Simulation summary

When Tb$_2$Ir$_2$Cu [Immm, orthorhombic] is calculated with r²SCAN, the modulus of elasticity in shear is 40 GPa and the Young's modulus of elasticity is 110 GPa.
When a neutral Ga vacancy defect in V$_4$GaSnC$_2$ [P$\bar{6}$m2, hexagonal] is calculated with r²SCAN, the net magnetic moment of the vacancy supercell relative to the pristine supercell is 0.06 Bohr magnetons.
When LaAuO$_2$ [R$\bar{3}$m, rhombohedral] is calculated with r²SCAN, the enthalpy of formation is -2.37 eV atom⁻¹.
When α-yttrium fluorosulfide is calculated with HSE06, the computed energy band gap is 2.28 eV.
When the (100) surface of WMn3B4 [Pm] is calculated with r²SCAN, the surface energy σ is 2.83 J m⁻².
When the (100) facet of germanium ditelluride (GeTe$_2$) [I$\bar{4}$2d, tetragonal] is calculated with r²SCAN (remark: on (100), next to Ge and Te), the kinetic barrier to dissociative adsorption of H$_2$ gas with the r2SCAN meta-GGA is 1.166 eV.
When scheelite-type CaMoO4 [I41/a] (gap: G0W0) is calculated with G0W0@r²SCAN, the computed G0W0 direct quasiparticle gap is 5.67 eV.
When ordered Mg$_{0.5}$Cd$_{0.5}$SnP$_2$ [I$\bar{4}$, tetragonal] is calculated with DD-RSH-CAM with spin-orbit coupling, the computed energy band gap is 1.73 eV.